DFT results

intergranular titanium diffusion along the Σ3(111)[1-10] symmetrical tilt boundary in fcc iridium by DFT-r2SCAN (remark: this method missed its lab check) -> energy of the substitutional Ti above the most stable state of Ti there 0.00 eV, energy of the pair of substitutional Ti and a vacancy on Ir sites above the most stable state of Ti there 1.18 eV